NiSi (Pnma), MnP-type phase, lattice parameters b < a < c, strained equibiaxially in tension parallel to (010), stress-free along the normal
functional: r²SCAN
strain energy (at 20% biaxial strain): 302.2 meV/atom

CoAl (Pm-3m), diffusion of interstitial sulfur, highest saddle point along the three-dimensional migration path, S adjacent to 2 Co and 3 Al
functional: r²SCAN
remark: run without spin, though r2SCAN would give the crystal moments; rough, from a coarse k-mesh
relaxation volume: 24.7 Å³

the aqueous cleavage of the Si-O bond of SiF3-OSO2OH (a cluster model of SiO2 in sulfuric acid) by OH⁻, 3 further explicit waters, etchant at 1 mol/L, associative path
functional: ωB97M-V/C-PCM//B3LYP-D4
remark: this method missed its lab check; no saddle was found, so a constrained structure stands in for it; in ωB97M-V/SMD it lies below a neighboring minimum, so is no barrier from that side
Gibbs energy of the first transition state relative to the separated reactants (Si-O forms, 25 °C): -140.0 kJ/mol

4H-SiC (P6_3mc), C_i–C_i, 4H polytype, charge 0, Cs symmetry, local vibrational mode: the 2nd highest of 7, shared by the defect's C and C
functional: r²SCAN
isotope shift of the harmonic wavenumber (¹³C in place of ¹²C at both of the defect's C): -44.7 cm-1
isotope shift of the harmonic wavenumber (¹³C in place of ¹²C at a C 1.42 Å from the defect's C): -4.8 cm-1

Er-doped zinc-blende AlN (50% of cations replaced), cell and ions relaxed to zero stress, single Al24Er24N48 SQS cell
functional: HSE06 on r2SCAN+rVV10 geometries
remark: this method missed its lab check; 4f levels left out
calculated band gap (counting any defect levels): 3.4 eV

[010]-tilt symmetric (104) grain boundary in MoSi2 (C11b structure)
functional: LAK + Landauer transport
remark: the same calculation in r2SCAN missed its lab check on pure metals' clean boundaries; sensitive to the cell, as the crystal has few channels
specific resistance: 16.4 fΩ m²
mean electron reflection probability: 66.3 %
Landauer conductance per area: 0.04039 ×10¹⁵ S/m²

Al_4/β-Mo2N(001) (bare surface), before reaction with the surface
functional: r2SCAN+rVV10
remark: this method missed its lab check; the slab's magnetism may be an artefact
energy of the heaped or upright form less the flat-lying form: 1.36 eV

amorphous phase of In-Ga-Zn-O with 2:1:2 cation stoichiometry, In atom (bonded to 5 O; 2.79 Å from the defect) at an O vacancy (charge +2; the missing O was bonded to 2 In and 2 Zn; nearest metals In at 2.4 Å, Zn at 2.7 Å, In at 2.8 Å, Zn at 3.2 Å and In at 3.6 Å)
functional: HSE06 on r2SCAN geometries
remark: such values missed their lab check, which had only other elements; a learned potential made the glass; includes a lasting rearrangement of the glass
quadrupole coupling C_Q of ¹¹⁵In: 281 MHz

ZrO2:Cd (9.38 cat%) in the monoclinic P21/c phase with compensating V_O on 4.69% of sites, cell and ions relaxed to zero stress, single Zr29Cd3O61 SQS cell
functional: r2SCAN+rVV10
effective coordination number of Cd: 5.6
mean bond length of Cd: 2.270 Å
effective coordination number of Zr: 6.4
mean bond length of Zr: 2.132 Å
effective coordination number of O: 3.4
mean bond length of O: 2.141 Å

diamond cubic Si (Fd-3m), interstitial Fe next to interstitial H, charge +2, spin 3/2, about Cs symmetry, nucleus: Si with 4 Si at 2.34 to 2.36 Å, 4.79 Å from the atom with the most spin, mean of 2 alike
functional: PBEsol on HSE06 geometries
remark: the isotropic part lacks core polarization
isotropic ²⁹Si hyperfine coupling a: 1.49 MHz
axial ²⁹Si hyperfine coupling b (A∥ = a + 2b): -0.85 MHz

Ru2Al3 (I4/mmm), randomly placed Ru atoms on Al sites, Al-site fraction 10%, overall site fraction 6.0/100
functional: LDA on PBEsol geometries
remark: run without spin, though such a defect may be magnetic
density of states at the Fermi level: 0.53 states/(eV atom)

rutile TiO2 with 1 Al for Ti and 1 F for O in 8 formula units, lowest arrangement found, (110) film at 0% biaxial strain, space group Cm, the ideal rutile cell's axes a ≤ b
functional: DFT-LDA
remark: the same calculation in PBEsol on the r2SCAN+rVV10 structure missed its lab check
optical permittivity along a: 6.39
optical permittivity along b: 6.39
optical permittivity along c: 7.45

the aqueous cleavage of the In-O bond of In(OH)2(H2O)-OSi(OH)3 (a cluster model of a silicate of In) by F⁻, 3 further explicit waters, etchant at 1 mol/L, a path on which the metal first binds the new group
functional: LC-ωPBE-D3(BJ)/SMD//B3LYP-D4
remark: this method missed its lab check; includes the metal's uptake of water; the metal may hold too few waters; forms with a further bridge, which can be much lower, were left out
Gibbs energy of the reactant complex relative to the separated reactants (25 °C): -5.2 kJ/mol
Gibbs energy of the first transition state relative to the separated reactants (In-F forms, 25 °C): 11.4 kJ/mol
Gibbs energy of the first intermediate relative to the separated reactants (with the bond whole and a new group other than water on the metal, 25 °C): -21.8 kJ/mol
Gibbs energy of the second transition state relative to the separated reactants (2 H transfers, 25 °C): 9.4 kJ/mol
Gibbs energy of the second intermediate relative to the separated reactants (with the bond whole and a new group other than water on the metal, 25 °C): -6.1 kJ/mol
Gibbs energy of the third transition state relative to the separated reactants (In-O breaks, 25 °C): 7.9 kJ/mol

the reaction Ta((CH3)3CN)(N(CH3)2)2* → Ta(N(CH3)2)2* + (CH3)3CN* on Al-terminated Al3Ta(110)
functional: r2SCAN+rVV10//rev-vdW-DF2
remark: this method puts whole depositions too far uphill
reaction energy (each species adsorbed separately): 0.44 eV

gaseous SiH(NHtBu)2, name: bis(tert-butylamido)hydridosilicon
functional: ωB97M-V//ωB97X-D3(BJ)
remark: not checked against measurements
vertical ionization energy: 6.54 eV
adiabatic ionization energy: 5.10 eV
vertical electron affinity: 0.27 eV
adiabatic electron affinity: 1.10 eV
anion vertical detachment energy: 1.72 eV

RuAl (Pm-3m)
functional: PBEsol on rescaled r2SCAN geometries
remark: not checked against measurements
bulk ballistic conductance per area at 300 K (along [011]): 1.37 ×10¹⁵ S/m²

InSb (F-43m), interstitial H at the intrinsic stacking fault on (111), in the q = +1 charge state
functional: PBEsol on r2SCAN geometries
remark: not checked against measurements
segregation energy (on the lowest site in the fault, negative if bound, from the side of the polar fault on which the guest's energy is lower): -0.039 eV

P42/nmc tetragonal ZrO2, Pb on 3.12% of cation sites, compensating O vacancies on 1.56% of O sites, cell and ions relaxed to zero stress, single Zr31PbO63 SQS cell
functional: r2SCAN+rVV10
mean Born effective charge of Pb: 3.27 e
mean Born effective charge of Zr: 5.45 e
mean Born effective charge of O: -2.73 e

an O vacancy with added N near the interface of amorphous HfO2 on amorphous InGa3Zn2O8, 5.8 Å into the amorphous HfO2 from interface 1
functional: HISS
remark: one site in one model; a metastable level in HSE06; includes a wider rearrangement of the stack; the same calculation in HSE06 missed its lab check
transition level above valence band of amorphous InGa3Zn2O8 (+4/+3): 3.17 eV
transition level above valence band of amorphous InGa3Zn2O8 (+3/+2): 2.70 eV
transition level above valence band of amorphous InGa3Zn2O8 (+2/+1): 3.61 eV
transition level above valence band of amorphous InGa3Zn2O8 (+1/0): 2.91 eV

TiO2 (amorphous), one H2O molecule, most stable site in a single supercell, center 1.9 Å from the nearest unperturbed host atom, shortest guest–host distance d(H–O) = 1.45 Å, static
functional: r2SCAN+rVV10
remark: a learned potential made the glass; for the intact gas, which may also react with the glass
harmonic wavenumber of the guest with the glass held still (7th highest mode): 460 cm-1
harmonic wavenumber of the guest with the glass held still (8th highest mode): 360 cm-1
harmonic wavenumber of the guest with the glass held still (9th highest mode): 260 cm-1

amorphous ternary oxide containing gallium and zinc in a mole ratio of 1 to 2, O atom (bonded to 4 Zn; 3.91 Å from the defect) at interstitial H (charge -1; as H on metal; nearest metals Ga at 1.5 Å, Zn at 2.2 Å, Zn at 2.3 Å, Zn at 2.9 Å and Zn at 3.4 Å)
functional: r²SCAN
remark: not checked against measurements; a learned potential made the glass; usually not the lowest form at this charge; without the cell's charged background, about 0.2 eV higher per unit of positive charge; with the core hole its sign may differ
initial-state O 1s binding-energy shift (relative to its element's mean in the defect-free film): -0.38 eV
initial-state O 1s binding-energy shift (relative to the same atom without the defect): 0.02 eV

amorphous In-Ga-Zn oxide (In:Ga:Zn = 3:1:2), Zn atom (bonded to 4 O at 1.94 to 2.06 Å), defect-free, quenched sample 3
functional: r²SCAN
remark: such values missed their lab check; a learned potential made the glass
quadrupole coupling C_Q of ⁶⁷Zn: 32.9 MHz
field-gradient asymmetry η: 0.54

gas-phase DEA channel Si(SiH3) + e⁻ → Si⁻ + SiH3
functional: B2GP-PLYP-D3(BJ)//ωB97X-D3(BJ)
remark: not checked against measurements
thermochemical threshold energy at 0 K: 1.20 eV

InGaZnO4 (P2/m), Al_Ga–O_i, Ga and Zn ordered in rows, charge +2, C1 symmetry, local vibrational mode: the 2nd highest of 5
functional: r²SCAN
remark: its lab check passed, but had no case like this
harmonic wavenumber: 784 cm-1